First-principles data

Within AM05, SnGeSi2O8 (Cmm2) is found to have an electron effective mass of 0.30 electron masses.
Within DFT-PBEsol, Pb2Cs2ClBr5 (Fmm2) (-1.6% (010) biaxial strain) is found to have an electron effective mass of 0.23 electron masses.
SiO2 (P6222) (-2.4% biaxial strain in the (0001) plane) was studied in DFT-PBE (remark: doubtful: the differences between the cells may be largely numerical noise or rounding), where its electron effective mass equals 0.53 electron masses. As measured, SiO2 (amorphous) has an electron mass of 0.5 m_e (film, tunnelling effective mass, thermally grown thin oxide, Fowler-Nordheim tunnelling).
ScBO3 (Pmmn) was studied in DFT-PBE (remark: doubtful), where its electron effective mass equals 1.66 electron masses.